First-principles data

According to DFT (PBEsol), mercury zinc telluride (Hg3Zn2Te5) (R3m) has a bulk modulus of 44 GPa. According to DFT (r2SCAN), the Sr2Ni2As2N (010) surface (C2/m) (7.9 Å thick film) has a mean distance to the nearest neighbour of 2.154 Å, a distance between the film's outermost nuclei of 6.102 Å and a shortest distance between two atoms of 1.712 Å. According to DFT (PBEsol), a substitutional silicon impurity at the arsenic site in lithium strontium arsenide (Li4SrAs2) (R-3m) (site fraction 1/14) has a substitution energy of 2.6 eV. According to optPBE-vdW, magnesium iron aluminum oxide (MgFeAlO4) (Imma) (remark: not the ground state) has a largest spin moment on one atom of 3.925 μB.